Task: estimate the RPBE ΔSCF on r2SCAN+rVV10 geometries result for a surface Ir atom (bonded to 9 Ir, and to Cl of the adsorbate; 0.1 Å above the adsorbate-free surface's top heavy atom; one of 2 alike) beside intact adsorbed GaCl3 on adsorbate-free Ir (111) facet (0.98 nm⁻² coverage) (remark: its lab check passed, but had no case like this; at best metastable, as a reacted form is lower).
Answer: Fermi-referenced Ir 4f7/2 XPS binding energy calibrated to a single measured peak 60.60 eV and Ir 4f7/2 core-level shift with respect to the substrate line -0.21 eV